Computed values

At the ωB97X-D3(BJ) level, the gas-phase protolysis NiCp2 + HBr → NiCpBr + CpH shows an activation entropy at 298 K and 1 bar (from separated reactants, triplet path) of -131.4 J/(mol K) and a zero-point contribution to the activation enthalpy (from separated reactants, triplet path) of 1.4 kJ/mol.
At the r²SCAN+rVV10 level, a loss peak (mostly the O-H stretch of hydrogen-bonded OH bonded to Si) in the infrared difference spectrum (after less before, reacting groups only, field normal to the surface, 20 cm-1 line width) of the step O-H* + O-Ru(C5H5)* → (O)2Ru* + CpH (earlier: RuCp2 binds at O-H and loses Cp as CpH) on amorphous SiO2 with 4.1 OH per nm² (1.5 nm² cell) (remark: not checked against measurements; one small patch, and a learned potential made the glass; the product may have lower forms) shows an infrared intensity lost (per cell, as that of one line of the same height) of 9.4 km/mol.
At the PW6B95-D3(BJ)//ωB97X-D3(BJ) level, a ligand-exchange intermediate for SnH2Cl2(g) + AlH3(g) → SnH3Cl(g) + AlH2Cl(g) (singlet, with both the old and the new bonds) (remark: not checked against measurements) shows an enthalpy at 298 K relative to the separated reactants of -63.8 kJ/mol.
At the r²SCAN-D4/SMD//B3LYP-D4 with no outer waters level, the aqueous conversion of [Ce(C5H7O2)(H2O)6]³⁺ (square antiprismatic, singlet, ligand bound by 2 carbonyl O) to [Ce(C5H7O2)(H2O)7]³⁺ (capped square antiprismatic, singlet, ligand bound by 2 carbonyl O) (balanced by liquid water; ligand, in any protonation state: acetylacetonate) (remark: not checked against measurements) shows a standard Gibbs energy change at 25 °C of -2.1 kJ/mol.